When the (100) surface of NaCuF3 (Pnma) (5.6 Å film) is calculated with DFT-PBEsol, the work function is 6.06 eV.
When monoclinic PtSn₄S₉Se (#8) is calculated with MACE-MPA-0+D3(BJ) (machine-learned potential), the Hill-averaged shear modulus GH is 25.70 GPa, the isotropic Young's modulus in the Voigt–Reuss–Hill (VRH) scheme is 64.85 GPa and the VRH Poisson's ratio is 0.262.
We ran SCAN+rVV10 on orthorhombic Sn₃Pb₃Cd₂S₈ (#25) (remark: doubtful: it includes the strain energy of another functional's geometry) and found that its formation energy from the elements is -0.54 eV atom⁻¹.
We ran DFT-r2SCAN on orthorhombic CoRu₃NbTi₃ (#38) and found that its unit-cell parameter a is 3.078 Å, its b-axis lattice constant is 8.700 Å and its lattice parameter c is 8.693 Å.
We ran DFT-HSE06 on the (112̄0) face of trigonal CuMgAs (#156) (t_film = 4.1 Å) and found that its IP is 5.06 eV.
We ran DFT-PBEsol on a neutral Gd vacancy (site 2 of 2) in Gd3AlO6 (Cmc21) (40-atom cell) and found that its net magnetic moment of the simulation cell (spin only) is 74 μ_B and its largest local magnetic moment (spin contribution) is 6.825 μ_B.
When tetragonal Ti₂ZrHfN₄ (#99) is calculated with PET-MAD-S 1.6 (machine-learned potential), the softest optical mode frequency at q = 0 (negative if unstable) is 109.1 cm^-1.
We ran HSE06+D3(BJ) on tellurium-site phosphorus (site 1 of 2) in monoclinic PtSnS₃Te (#8) (substituted fraction x = 1/4) (remark: doubtful: it includes the strain energy of another functional's geometry) and found that its energy of substitution is 0.92 eV.
When sulfur-site bromine (site 1 of 2) in 4Hb-TaS₂ (substituted fraction x = 1/24) is calculated with HSE06+D3(BJ), the energy of substitution is 0.39 eV.
When the (110) surface of Sr3Cu4Al2 (C2/m) (8.0 Å film) is calculated with DFT-r2SCAN, the surface energy σ is 0.96 J m⁻².
We ran DFT-r2SCAN on the (010) surface of NiSbO2 (C2221) (8.4 Å film) and found that its magnetic moment is 0.24 μB per atom.
We ran DFT-HSE06 on WPd2 (I4/mmm) and found that its density of states N(E) averaged over approximately EF ± 0.4 eV is 0.538 states/eV per atom.